Calculated properties

Crystal; Space group; Method; Result
Y8Si11; Imm2, orthorhombic; r2SCAN meta-GGA; "interband contribution to ε2 at 3 eV 13; interband contribution to ε2 at 5 eV 11"
lithium vanadium fluorophosphate; P-1, triclinic; HSE06 hybrid DFT; calculated Eg (direct) 3.40 eV
LaFe2Al10; Cmcm; r2SCAN meta-GGA; TCW -304 K
Na6H5F; C2/m, monoclinic; r2SCAN meta-GGA; "energy above the convex hull 4 meV per atom; atomisation energy per atom 2.31 eV atom⁻¹; theoretical density 1.67 g/cm^3"